* UPtGe(100) surface in Imm2, 6.5 Å thick film: PBEsol calculated band gap E$_{g}$ 0.0 eV